First-principles data

Ba$_2$GeSe$_4$ (Ama2, orthorhombic) (-2.4% biaxial strain in the (001) plane) was studied in DFT-PBEsol, where its calculated smallest direct gap equals 1.699 eV.
Within DFT-r2SCAN, Cs4H4SeS3 (Cm) is found to have a mean electron effective mass of 0.41 m_e.
Within Tersoff (force field), Ge5Si3 (Pm) (+3.6% biaxial strain in the (001) plane) is found to have a volume of 22.8 Å³/atom.
Within r2SCAN+rVV10, Ge$_2$BiSbSe$_6$ (R3, rhombohedral) is found to have a volume of 27.3 Å³/atom.
Within r2SCAN+rVV10, 1T-hafnium diselenide (at 6 GPa) is found to have a volume of 22.3 Å³/atom.
Within DFT-r2SCAN, BeTe (P42/mnm) is found to have a lattice constant a of 6.881 Å, a lattice constant c of 4.014 Å, a density of 4.774 g/cm³, a mean distance to the nearest neighbour of 2.428 Å, a shortest distance from Be to its first shell of neighbours of 2.428 Å and a longest distance from Be to its first shell of neighbours of 2.478 Å. Measurements on BeTe (zincblende, F-43m) find a density of 5.09 g/cm³ (calculated (X-ray) density).
Within r2SCAN+D3(BJ), MoSbBi (I4/mmm, tetragonal) (+1.5% biaxial strain in the (001) plane) is found to have a volume of 25.3 Å³/atom.
ZrCu2Ga (Fm-3m) was studied in rMS-RPBEl, where its density of states within about 0.2 eV of the Fermi level equals 0.289 states/eV per atom and its mean Fermi velocity equals 7.727 10⁵ m/s.
Within MS-B86bl, V$_5$Al (Cmmm, orthorhombic) is found to have a density of states within about 0.2 eV of the Fermi level of 1.006 states/eV per atom.
Within rVV10, BaSrGe$_4$P$_4$ (P2/m, monoclinic) is found to have a bulk modulus of 44 GPa.
Within MACE-MPA-0 (machine-learned potential), MnPd2Sn (Fm-3m) is found to have a lowest optical phonon at the zone centre (negative if imaginary) of 105.9 cm⁻¹.
Within HISS, TiSiO4 (Cmmm) is found to have a calculated smallest direct gap of 3.466 eV.
GaAlP2 (P2/m) was studied in DFT-r2SCAN, where its lattice constant a equals 6.666 Å, its lattice constant b equals 3.853 Å, its lattice constant c equals 6.826 Å, its density equals 3.178 g/cm³, its mean distance to the nearest neighbour equals 2.296 Å and its β of the conventional cell equals 109.0 °.
Within SG4, KYPo2 (P63/mmc, No. 194) is found to have a hole mass (harmonic mean over directions) of 0.294 m_e.
MoSi2-type Au$_2$Al (+3% biaxial strain in the (110) plane) was studied in DFT-PBEsol, where its lowest optical phonon at the zone centre (negative if imaginary) equals 59.75 cm⁻¹.
ScInS$_2$ (R3m, rhombohedral) (-1.2% biaxial strain in the (0001) plane) was studied in PET-OMAD-S (machine-learned potential), where its volume equals 21.1 Å³/atom.